First-principles data

| crystal | symmetry | system | theory | DOS within ~0.2 eV of EF [states/eV per atom] |
|---|---|---|---|---|
| orthorhombic LaZnGa | Ima2 | on the lattice of LaZnAl | rev-vdW-DF2 | 0.475 |